Computed values

- Mg4Te3Se [P-4m2]: r2SCAN+rVV10 modulus of rigidity (G) 14 GPa, Young's modulus (Y) 37 GPa
- Cl2GeHo2 [P-3m1]: r2SCAN+rVV10 modulus of rigidity (G) 21 GPa, Young's modulus (Y) 53 GPa
- Sr2CaTeO6 [P21/c]: r2SCAN meta-GGA modulus of rigidity (G) 65 GPa, Young's modulus (Y) 165 GPa
- AlHf3N [Cmcm]: r2SCAN meta-GGA modulus of rigidity (G) 107 GPa, Young's modulus (Y) 264 GPa [lab value: AlHf3N (phase not stated): shear modulus 100 GPa (ceramic), Young's modulus 246 GPa (ceramic)]
- BiO4Sc [P2/c]: r2SCAN meta-GGA modulus of rigidity (G) 69 GPa, Young's modulus (Y) 180 GPa
- cristobalite-type BAsO4 [I-4]: r2SCAN meta-GGA modulus of rigidity (G) 47 GPa, Young's modulus (Y) 111 GPa
- fluoborite (BF3Mg3O3): r2SCAN+rVV10 modulus of rigidity (G) 68 GPa, Young's modulus (Y) 171 GPa
- Si2Te [Pmmn]: r2SCAN+rVV10 modulus of rigidity (G) 30 GPa, Young's modulus (Y) 72 GPa
- Ni3Ti-type Pd3Ti: r2SCAN meta-GGA modulus of rigidity (G) 89 GPa, Young's modulus (Y) 232 GPa
- BaPbO3 [Imma]: r2SCAN meta-GGA modulus of rigidity (G) 40 GPa, Young's modulus (Y) 109 GPa
- Ca2BN2F [Pnma]: r2SCAN meta-GGA modulus of rigidity (G) 31 GPa, Young's modulus (Y) 84 GPa
- LuSm3 [P6_3/mmc]: r2SCAN meta-GGA modulus of rigidity (G) 24 GPa, Young's modulus (Y) 59 GPa
- In3Se [R-3m]: r2SCAN+rVV10 modulus of rigidity (G) 20 GPa, Young's modulus (Y) 52 GPa
- kotoite (B2Mg3O6): r2SCAN+rVV10 modulus of rigidity (G) 88 GPa, Young's modulus (Y) 218 GPa
- CdP2 [Pna2_1]: r2SCAN+rVV10 modulus of rigidity (G) 30 GPa, Young's modulus (Y) 77 GPa
- GeTe2 [P-3m1]: r2SCAN+rVV10 modulus of rigidity (G) 10 GPa, Young's modulus (Y) 28 GPa